## TaZrC2 (R3m)
BEEF-vdW results
mean density of states in a window of roughly ±0.2 eV centred on E_F: 0.477 states/eV per atom
⟨v_F⟩: 3.587 10⁵ m/s